{"compound": "tetragonal perovskite SnSrO₃", "method": "DFT (LDA)", "optical absorption threshold at 10 per micron [eV]": 3.573, "power reflection coefficient at 589 nm [%]": 14.04, "n(589 nm)": 2.199, "extinction coefficient at 589 nm": 0.000, "n(193 nm)": 2.539, "extinction coefficient at 193 nm": 0.709}